Simulation summary

alpha-cristobalite SiO$_2$ (101) surface carrying 4.9 × 10¹⁴ single silanols/cm², band of the O-H stretch of hydrogen-bonded OH bonded to Si (one mode per cell) at the reacting site after the step O-HfBr3* + NH3 → O-HfBr2(NH2)* + HBr (earlier: HfBr4 binds at O-H and loses Br as HBr), 1.6 nm² cell; rev-vdW-DF2 (remark: the product may have lower forms); mean bond distance of the stretching bonds 1.008 Å